Simulation summary

compound, space group, method, elastic Debye temperature θD [K]
MgCd2Hg2O5, P1, PBEsol, 177.3
Hf₂Ta₂CN₂, Imm2, HSE06, 470.7